Simulation summary

compound & space group & case & functional & elastic constant C$_{44}$ [GPa] & VRH Poisson's ratio & v$_L$ (polycrystal) [km/s] & polycrystalline shear wave velocity [km/s] & Θ$_D$ (elastic) [K] \\
\hline
Sn$_3$S$_2$Se & P$\bar{3}$m1, no. 164 & on the lattice of Pb3S2Se & DFT (PBEsol) & 38.24 & 0.223 & 3.924 & 2.344 & 258.9 \\